First-principles data

[r2SCAN] amorphous In-Ga-Zn oxide (In:Ga:Zn = 1:2:1), Zn atom (bonded to 5 O; 3.45 Å from the defect) at an O vacancy (charge +2; the missing O was bonded to 1 In and 2 Ga; nearest metals Ga at 2.0 Å, In at 2.4 Å, Ga at 3.0 Å, Ga at 3.1 Å and Ga at 3.2 Å) (remark: not checked against measurements; a learned potential made the glass; without the cell's charged background, about 0.2 eV higher per unit of positive charge; with the core hole its sign may differ): initial-state Zn 1s binding-energy shift (relative to its element's mean in the defect-free film) = -0.53 eV, initial-state Zn 1s binding-energy shift (relative to the same atom without the defect) = -0.23 eV
[r2SCAN] amorphous In-Ga-Zn oxide (In:Ga:Zn = 1:3:2), Zn atom (bonded to 4 O; to 5 O without the defect; 3.29 Å from the defect) at an O vacancy holding one H (charge +1; as H on metal; the missing O was bonded to 2 Ga and 1 Zn; nearest metals Ga at 1.8 Å, Zn at 2.0 Å, Ga at 2.8 Å, Zn at 3.3 Å and Ga at 3.5 Å) (remark: not checked against measurements; a learned potential made the glass; includes a lasting rearrangement of the glass; without the cell's charged background, about 0.2 eV higher per unit of positive charge; with the core hole its sign may differ): initial-state Zn 1s binding-energy shift (relative to its element's mean in the defect-free film) = 0.50 eV, initial-state Zn 1s binding-energy shift (relative to the same atom without the defect) = 0.43 eV
[r2SCAN] amorphous multicomponent oxide with In, Ga and Zn cations in a mole ratio of 2:1:2, Zn atom (bonded to 4 O; 3.83 Å from the defect) at interstitial H (charge +1; as a hydroxyl; nearest metals Zn at 2.5 Å, Ga at 2.5 Å, Zn at 2.5 Å, In at 2.7 Å and In at 2.7 Å) (remark: not checked against measurements; a learned potential made the glass; includes a lasting rearrangement of the glass; without the cell's charged background, about 0.2 eV higher per unit of positive charge; with the core hole its sign may differ): initial-state Zn 1s binding-energy shift (relative to its element's mean in the defect-free film) = 0.26 eV, initial-state Zn 1s binding-energy shift (relative to the same atom without the defect) = -0.03 eV
[r2SCAN] amorphous gallium-zinc oxide (1:5 Ga:Zn), Zn atom (bonded to 4 O; 3.60 Å from the defect) at an O vacancy holding one H (charge +1; as H on metal; the missing O was bonded to 1 Ga and 2 Zn; nearest metals Zn at 1.7 Å, Zn at 1.8 Å, Ga at 2.9 Å, Zn at 3.0 Å and Zn at 3.5 Å) (remark: not checked against measurements; a learned potential made the glass; without the cell's charged background, about 0.2 eV higher per unit of positive charge; with the core hole its sign may differ): initial-state Zn 1s binding-energy shift (relative to its element's mean in the defect-free film) = -0.31 eV, initial-state Zn 1s binding-energy shift (relative to the same atom without the defect) = -0.04 eV
[r2SCAN] amorphous In-Zn oxide (In:Zn = 1:5), Zn atom (bonded to 4 O; 2.44 Å from the defect) at interstitial H (charge +1; as a hydroxyl; nearest metals Zn at 2.2 Å, Zn at 2.4 Å, Zn at 2.4 Å, Zn at 2.7 Å and In at 2.7 Å) (remark: not checked against measurements; a learned potential made the glass; includes a lasting rearrangement of the glass; without the cell's charged background, about 0.2 eV higher per unit of positive charge; with the core hole its sign may differ): initial-state Zn 1s binding-energy shift (relative to its element's mean in the defect-free film) = 0.39 eV, initial-state Zn 1s binding-energy shift (relative to the same atom without the defect) = 0.15 eV
[r2SCAN] amorphous In-Ga-Zn oxide (In:Ga:Zn = 1:3:6), Zn atom (bonded to 4 O; 2.52 Å from the defect) at interstitial H (charge +1; as a hydroxyl; nearest metals Zn at 2.5 Å, Ga at 2.7 Å, In at 2.8 Å, Zn at 3.0 Å and Zn at 3.1 Å) (remark: not checked against measurements; a learned potential made the glass; without the cell's charged background, about 0.2 eV higher per unit of positive charge; with the core hole its sign may differ): initial-state Zn 1s binding-energy shift (relative to its element's mean in the defect-free film) = -0.05 eV, initial-state Zn 1s binding-energy shift (relative to the same atom without the defect) = -0.03 eV
[r2SCAN] amorphous indium-zinc oxide (5:1 In:Zn), Zn atom (bonded to 4 O; 2.80 Å from the defect) at interstitial H (charge +1; as a hydroxyl; nearest metals Zn at 2.4 Å, In at 2.6 Å, In at 2.7 Å, In at 2.8 Å and Zn at 2.8 Å) (remark: not checked against measurements; a learned potential made the glass; without the cell's charged background, about 0.2 eV higher per unit of positive charge; with the core hole its sign may differ): initial-state Zn 1s binding-energy shift (relative to its element's mean in the defect-free film) = -0.08 eV, initial-state Zn 1s binding-energy shift (relative to the same atom without the defect) = 0.03 eV
[r2SCAN] amorphous indium-zinc oxide (1:2 In:Zn), Zn atom (bonded to 4 O; 3.51 Å from the defect) at interstitial H (charge -1; as H on metal; nearest metals Zn at 1.6 Å, Zn at 1.7 Å, In at 2.8 Å, Zn at 2.8 Å and Zn at 3.3 Å) (remark: not checked against measurements; a learned potential made the glass; usually not the lowest form at this charge; without the cell's charged background, about 0.2 eV higher per unit of positive charge; with the core hole its sign may differ): initial-state Zn 1s binding-energy shift (relative to its element's mean in the defect-free film) = -0.18 eV, initial-state Zn 1s binding-energy shift (relative to the same atom without the defect) = -0.07 eV